First-principles data

- tetragonal CuBe2GaS4 (I-4), element: Ga: r2SCAN Ga EFG Vzz 1.73 10²¹ V/m², EFG asymmetry parameter η at Ga 0.00, CQ(⁶⁹Ga) 7.16 MHz, ⁶⁹Ga NQR frequency 3.58 MHz